DFT results

HgZnSe2 (P3m1) was studied in HSE, where its computed min. direct gap equals 0.761 eV.
AlGaB2N4 (P3m1, trigonal) was studied in HSE06@PBE, where its computed min. direct gap equals 4.231 eV.
Within HSEsol, HfSnS3 (Pnma, orthorhombic) is found to have a computed min. direct gap of 1.429 eV.
Within DFT-LDA, AlTaO4 (P-4m2) (on the lattice of ScTaO4) is found to have a computed min. direct gap of 2.612 eV.